DFT (PBEsol) run on YCu2 in Imma finished: logarithmic average phonon frequency ω_log = 11.4 meV, London magnetic penetration depth of the defect-free crystal = 54 nm, ξ0 (clean limit) = 3863 nm, electron–phonon coupling constant times mean square phonon energy = 75 meV²
DFT (PBEsol) run on cubic Zr₃YN₄ in Pm-3m finished: logarithmic average phonon frequency ω_log = 33.1 meV, London magnetic penetration depth of the defect-free crystal = 33 nm, ξ0 (clean limit) = 162 nm, superconducting gap variation over the Fermi surface = 48 %, electron–phonon coupling constant times mean square phonon energy = 984 meV²
DFT (r2SCAN) run on Nb2NiSi2 in C2/m, spin-orbit: if heavy finished: logarithmic average phonon frequency ω_log = 22.7 meV, r2SCAN λ⟨ω²⟩ with spin-orbit correction where applied = 84 meV²
DFT (PBEsol) run on orthorhombic Ni₄Sc₃As₄ in Immm finished: logarithmic average phonon frequency ω_log = 17.9 meV, electron–phonon coupling constant times mean square phonon energy = 92 meV²
DFT (PBEsol) run on tetragonal CuYAs₂ in P4/nmm finished: logarithmic average phonon frequency ω_log = 14.1 meV, London magnetic penetration depth of the defect-free crystal = 44 nm, ξ0 (clean limit) = 5528 nm, superconducting gap variation over the Fermi surface = 246 %, electron–phonon coupling constant times mean square phonon energy = 101 meV²
DFT (PBEsol) run on Y3Ir3Zn in Cmcm finished: logarithmic average phonon frequency ω_log = 11.3 meV, London magnetic penetration depth of the defect-free crystal = 84 nm, ξ0 (clean limit) = 729 nm, electron–phonon coupling constant times mean square phonon energy = 77 meV²
DFT (PBEsol) run on rock-salt NbC finished: logarithmic average phonon frequency ω_log = 28.8 meV, London magnetic penetration depth of the defect-free crystal = 35 nm, ξ0 (clean limit) = 54 nm, superconducting gap variation over the Fermi surface = 28 %, electron–phonon coupling constant times mean square phonon energy = 1312 meV²
DFT (r2SCAN) run on hexagonal Zn₃Mg₂Sr in P6/mmm, spin-orbit: if heavy finished: logarithmic average phonon frequency ω_log = 9.1 meV, clean-limit London penetration depth (r2SCAN, with any spin-orbit correction) = 41 nm, r2SCAN superconducting coherence length in the clean limit, including any spin-orbit correction = 386 nm, r2SCAN Fermi-surface spread of the superconducting gap Δk, including any spin-orbit correction = 74 %, r2SCAN λ⟨ω²⟩ with spin-orbit correction where applied = 106 meV²
DFT (PBEsol) run on BaPd2In3 in Cmcm finished: logarithmic average phonon frequency ω_log = 8.7 meV, London magnetic penetration depth of the defect-free crystal = 67 nm, ξ0 (clean limit) = 1678 nm, electron–phonon coupling constant times mean square phonon energy = 51 meV²
DFT (PBEsol) run on rhombohedral TaZrC₂ in R-3m finished: logarithmic average phonon frequency ω_log = 32.8 meV, London magnetic penetration depth of the defect-free crystal = 40 nm, ξ0 (clean limit) = 276 nm, superconducting gap variation over the Fermi surface = 27 %, electron–phonon coupling constant times mean square phonon energy = 1198 meV²
DFT (r2SCAN) run on trigonal Lu₃P₂Se in P-3m1 finished: logarithmic average phonon frequency ω_log = 16.8 meV, twice the first moment of the Eliashberg function α²F(ω) in r2SCAN = 86 meV²
DFT (r2SCAN) run on cubic Zr₃NaN₄ in Pm-3m, spin-orbit: if heavy finished: logarithmic average phonon frequency ω_log = 35.4 meV, clean-limit London penetration depth (r2SCAN, with any spin-orbit correction) = 49 nm, r2SCAN superconducting coherence length in the clean limit, including any spin-orbit correction = 331 nm, r2SCAN Fermi-surface spread of the superconducting gap Δk, including any spin-orbit correction = 18 %, r2SCAN λ⟨ω²⟩ with spin-orbit correction where applied = 943 meV²